Q: What does r²SCAN give for a self-trapped hole in SrGa2O4 in P21?
A: The trapping energy E_trap is 1.02 eV, the energy level above the valence band maximum is 2.37 eV, the distortion energy E_dist is 1.35 eV and the activation energy for hopping is 0.49 eV.

Q: What does r²SCAN give for a self-trapped hole polaron in LiCl·H₂O in Cmcm?
A: The trapping energy E_trap is 1.30 eV, the energy level above the valence band maximum is 3.30 eV, the distortion energy E_dist is 2.00 eV and the activation energy for hopping is 0.29 eV.

Task: estimate the r2SCAN+rVV10 result for a self-trapped hole polaron in AgC₆F₅ in Cmcm (remark: no self-trapped carrier was found).
Answer: trapping energy E_trap 0.00 eV

Q: What does r²SCAN give for an electron trapped by its own lattice distortion in rhombohedral AlF₃ (remark: no self-trapped carrier was found)?
A: The trapping energy E_trap is 0.00 eV.

Q: What does r²SCAN give for an electron trapped by its own lattice distortion in LiSbF₆ in R3̄?
A: The trapping energy E_trap is 1.34 eV, the energy level below the conduction band minimum is 3.38 eV, the distortion energy E_dist is 2.04 eV and the activation energy for hopping is 0.72 eV.

Task: estimate the r2SCAN+rVV10 result for an electron trapped by its own lattice distortion in MgHgSe₂ in P3m1 (remark: no self-trapped carrier was found).
Answer: trapping energy E_trap 0.00 eV

Q: What does r²SCAN give for a self-trapped hole polaron in TiSiO₄ in F4̄3m?
A: The trapping energy E_trap is 0.41 eV, the energy level above the valence band maximum is 1.15 eV and the distortion energy E_dist is 0.74 eV.

Task: estimate the r²SCAN result for an electron trapped by its own lattice distortion in CuPt-ordered GaAlAs₂ in R3m (remark: no self-trapped carrier was found).
Answer: trapping energy E_trap 0.00 eV

Task: estimate the r²SCAN result for a self-trapped hole polaron in orthorhombic antiperovskite Ca₃AsN (remark: no self-trapped carrier was found).
Answer: trapping energy E_trap 0.00 eV

Task: estimate the r²SCAN result for a self-trapped hole in NiAs-type BaO in P63/mmc.
Answer: trapping energy E_trap 0.19 eV, energy level above the valence band maximum 1.10 eV and distortion energy E_dist 0.91 eV

Q: What does r²SCAN give for an electron trapped by its own lattice distortion in CuAlSeS in I2₁2₁2₁ (remark: no self-trapped carrier was found)?
A: The trapping energy E_trap is 0.00 eV.

Task: estimate the r2SCAN+rVV10 result for a self-trapped electron in CdInAsS in R3m (remark: no self-trapped carrier was found).
Answer: trapping energy E_trap 0.00 eV

Q: What does r²SCAN give for a self-trapped hole polaron in antifluorite Na₂S?
A: The trapping energy E_trap is 0.32 eV, the energy level above the valence band maximum is 0.87 eV, the distortion energy E_dist is 0.55 eV and the activation energy for hopping is 0.05 eV.

Task: estimate the r²SCAN result for an electron trapped by its own lattice distortion in YWN₃ in C2/c (remark: no self-trapped carrier was found).
Answer: trapping energy E_trap 0.00 eV

Task: estimate the r²SCAN result for a self-trapped electron in AgHg2AlS4 in I-42m (remark: no self-trapped carrier was found).
Answer: trapping energy E_trap 0.00 eV

Task: estimate the r²SCAN result for an electron trapped by its own lattice distortion in Ag₂Ti₄O₉ in C2/m.
Answer: trapping energy E_trap 0.26 eV, energy level below the conduction band minimum 0.89 eV, distortion energy E_dist 0.63 eV and activation energy for hopping 0.13 eV

Q: What does r²SCAN give for a self-trapped hole polaron in β-SrCN₂?
A: The trapping energy E_trap is 0.33 eV, the energy level above the valence band maximum is 1.14 eV, the distortion energy E_dist is 0.81 eV and the activation energy for hopping is 0.16 eV.

Q: What does r²SCAN give for an electron trapped by its own lattice distortion in MgAl₂SiN₄ in I4̄2m (remark: no self-trapped carrier was found)?
A: The trapping energy E_trap is 0.00 eV.

Task: estimate the r²SCAN result for a self-trapped electron in Bi25GaO39 in P1.
Answer: trapping energy E_trap 0.08 eV, energy level below the conduction band minimum 1.10 eV and distortion energy E_dist 1.02 eV

Q: What does r²SCAN give for a self-trapped hole polaron in ZnAu₂F₈ in P2₁/c?
A: The trapping energy E_trap is 0.55 eV, the energy level above the valence band maximum is 1.52 eV, the distortion energy E_dist is 0.97 eV and the activation energy for hopping is 0.14 eV.

Task: estimate the r²SCAN result for a self-trapped hole in Zn4O(AsO4)2 in P21/c.
Answer: trapping energy E_trap 0.85 eV, energy level above the valence band maximum 1.95 eV, distortion energy E_dist 1.10 eV and activation energy for hopping 0.40 eV

Task: estimate the r2SCAN+rVV10 result for a self-trapped hole polaron in K₄Ru₂OCl₁₀ in I4/mmm.
Answer: trapping energy E_trap 0.16 eV, energy level above the valence band maximum 0.53 eV and distortion energy E_dist 0.37 eV

Q: What does r2SCAN+rVV10 give for a self-trapped hole polaron in antifluorite Na₂Se in Fm3̄m?
A: The trapping energy E_trap is 0.22 eV, the energy level above the valence band maximum is 0.65 eV, the distortion energy E_dist is 0.43 eV and the activation energy for hopping is 0.05 eV.

Task: estimate the r²SCAN result for an electron trapped by its own lattice distortion in Ag₁₀Si₄O₁₃ in P1̄ (remark: no self-trapped carrier was found).
Answer: trapping energy E_trap 0.00 eV